Calculated properties

crystal, case, theory, remark, result
bare Mo(110), "surface Mo atom (bonded to 10 Mo, and to Cl of the adsorbate; level with the adsorbate-free surface's top heavy atom; one of 8 alike) beside reacted WCl5 (split into ClW (on Mo) and 4 × Cl (on Mo)), coverage 0.89 per nm²", r2SCAN on r2SCAN+rVV10 geometries, other products may be lower, net Bader charge of the molybdenum atom in the ground state 0.15 e; atoms-in-molecules (AIM) charge on Mo with the core vacancy present and its charge counted -0.28 e; highest minus lowest initial-state Mo 3d5/2 core-level shift (CLS) among like atoms 0.23 eV
α-cristobalite SiO₂ (101) with silanol number αOH = 4.9 nm⁻² (single silanols), "Mo atom (in Cl2H2MoO2; bonded to 2 O and 2 Cl, and to O of the surface) of the adsorbed product of the step O-MoCl3(OH)* + H2O → O-MoCl2(OH)2* + HCl (earlier: MoCl5 binds at O-H and loses Cl as HCl, then H2O replaces the grafted group's Cl with OH, releasing HCl), coverage 0.61 per nm²", r2SCAN on r2SCAN+rVV10 geometries, the product may have lower forms, "net Bader charge of the molybdenum atom in the ground state 2.41 e; atoms-in-molecules (AIM) charge on Mo with the core vacancy present and its charge counted 2.15 e; m_spin at the Mo site (ground state) 0.84 μ_B; m_spin at the Mo site (core hole present) 0.78 μ_B; screening electrons gained by the adsorbate with the core hole (Bader count, which overstates charge transfer) 0.39"